{"compound": "La2AlSbTe6", "space_group": "Cm", "method": "MACE-MPA-0+D3(BJ) (machine-learned potential)", "volume [Å³/atom]": 34.6}
{"compound": "Y2Ir2Cu intermetallic", "space_group": "Immm, no. 71", "system": "uniaxial ε_[010] = -4.5%, ε_⊥ = 0", "method": "HSE06", "remark": "without LO-TO splitting", "highest zone-center phonon frequency [cm-1]": 235}